When CoNi<sub>3</sub>Pt<sub>2</sub> (space group P3m1, trigonal) is calculated with PBEsol, the lowest optical-branch frequency at the BZ center (negative for an imaginary mode) is 45.67 cm⁻¹.
When ordered GaAs<sub>0.8</sub>Sb<sub>0.2</sub> (space group R3m, rhombohedral) (at the lattice parameters of In<sub>5</sub>As<sub>4</sub>Sb) is calculated with r²SCAN, the lowest optical-branch frequency at the BZ center (negative for an imaginary mode) is 39.61 cm⁻¹.
When zeta′-Au<sub>5</sub>Sn (+0.75% strain applied along the [0001] axis) is calculated with r²SCAN, the lowest optical-branch frequency at the BZ center (negative for an imaginary mode) is 32.28 cm⁻¹.
We ran r²SCAN on SrBiS<sub>2</sub>Cl (space group C2/m, monoclinic) and found that its lowest optical-branch frequency at the BZ center (negative for an imaginary mode) is 21.41 cm⁻¹, its mean high-frequency relative permittivity is 5.034 and its mean long-wavelength refractive index is 2.244.